DFT results

α-cristobalite SiO2(101) with 4.9 single silanols per nm², reaction O-GeCl3* + H2O → O-GeCl2(OH)* + HCl (co-reactant's ligand exchange; following O-H* + GeCl4 → O-GeCl3* + HCl; the grafted Ge is bonded to one O of the surface), 1.63 nm² cell by HSE06-D3(BJ)//r2SCAN+rVV10 (remark: r2SCAN+rVV10 missed its lab check on barriers) => activation barrier (from the adsorbed state) 0.92 eV, transition-state energy (relative to the separated reactants) 0.19 eV, reverse barrier (from the adsorbed products) 0.56 eV
Ge(111), with one H on each top Ge atom, etch step (*Ge)3Ge(CH3) + H2O(g) → (*Ge)2Ge(CH3)(OH) + *GeH (H2O breaking the Ge-Ge back bond), 1.25 nm² cell by r2SCAN+rVV10 (remark: this method missed its lab check on barriers) => activation barrier (from the adsorbed state) 2.07 eV, transition-state energy (relative to the separated reactants) 1.94 eV, reverse barrier 0.99 eV, overall barrier (largest rise from any state to a later one) 2.07 eV
Si(110):H (1 H per top Si), etch step (*Si)(*SiH)2Si• + IF5(g) → (*Si)(*SiH)2SiF + IF4(g) (the dangling bond taking F from IF5), 1.25 nm² surface cell by HSE06-D3(BJ)//r2SCAN+rVV10 with a ωB97M-V cluster correction (remark: r2SCAN+rVV10 missed its lab check on barriers; semilocal DFT tends to lower or remove radicals' barriers) => activation barrier (from the adsorbed state) 0.45 eV, transition-state energy (relative to the separated reactants) 0.07 eV